Simulation summary

Ba2La2Mn4O11 [Cmmm], at 600 K / r²SCAN+U / intragrain lattice thermal conductivity along a for a grain size of 100 nm: 1.9 W/(m·K) / lattice thermal conductivity κ_L of an individual 100 nm crystallite along the b axis: 1.7 W/(m·K) / lattice contribution to the thermal conductivity along c within one grain of size 100 nm: 2.4 W/(m·K)
CoSbS3 [Pnma], at 600 K / r2SCAN meta-GGA / intragrain lattice thermal conductivity along a for a grain size of 100 nm: 0.73 W/(m·K) / lattice thermal conductivity κ_L of an individual 100 nm crystallite along the b axis: 3.4 W/(m·K) / lattice contribution to the thermal conductivity along c within one grain of size 100 nm: 0.53 W/(m·K)
PtSeS [P3m1] / HSE06 + SOC / intrinsic thermopower at 300 K with a scattering rate proportional to the density of states: -113 μV K⁻¹ / intrinsic thermopower at 600 K with a scattering rate proportional to the density of states: 81 μV K⁻¹ / intrinsic thermopower at 900 K with a scattering rate proportional to the density of states: 115 μV K⁻¹
Lu(OH)2Cl [P21/m] / r²SCAN+rVV10 / formation energy relative to the convex hull: 0.0 meV atom⁻¹ / cohesive energy: 5.03 eV/atom / density ρ: 6.02 g/cm^3
Pr3WO6Cl3 [P63/m], for T = 300 K / r2SCAN meta-GGA / median phonon mean free path for heat conduction: 28 nm / median group speed of heat-conducting phonon modes: 2.7 km/s / median phonon lifetime (heat-carrying modes): 11 ps
NaBaZrF7 [Pnma] / r2SCAN meta-GGA / square root of the per-axis mean-square displacement (MSD) of Na at 298 K: 0.123 angstrom / square root of the per-axis mean-square displacement (MSD) of Ba at 298 K: 0.095 angstrom / square root of the per-axis mean-square displacement (MSD) of Zr at 298 K: 0.085 angstrom / square root of the per-axis mean-square displacement (MSD) of F at 298 K: 0.117 angstrom
SrV2O5 [Pmmn], at 600 K / r²SCAN+U / phonon frequency below which 50% of the heat is carried: 70 cm^-1 / phonon frequency below which 90% of the heat is carried: 505 cm^-1
Cs4HF3 [Pm-3m] / r²SCAN+rVV10 / square root of the per-axis mean-square displacement (MSD) of Cs at 298 K: 0.160 angstrom / square root of the per-axis mean-square displacement (MSD) of H at 298 K: 0.209 angstrom / square root of the per-axis mean-square displacement (MSD) of F at 298 K: 0.172 angstrom